Simulation summary

- A15 Nb<sub>3</sub>Al (100) surface (space group Pm-3n, #223): r²SCAN work function 3.83 eV
- Fe4CoPt2Ga (space group P4/mmm), (111) surface: r²SCAN work function 4.62 eV
- Sr<sub>2</sub>Cu<sub>2</sub>O<sub>5</sub> (130) surface (space group Pbam, #55): r²SCAN work function 4.38 eV
- Ni<sub>2</sub>RhIn<sub>3</sub> (110) surface (space group Cmmm, #65), no spin: r²SCAN work function 4.13 eV